Simulation summary

Ga3NiCo2 [P-3m1], (10-13) face | DFT-r2SCAN | work function 4.76 eV